Computed values

Within PBE0, BaSr2O3 (barium strontium oxide) (P-3m1, no. 164) is found to have a static dielectric constant of 24.9. Y3InO6 (yttrium indium oxide) (Pnnm, no. 58) was studied in DFT (r2SCAN), where its formation energy equals -3.29 eV per atom.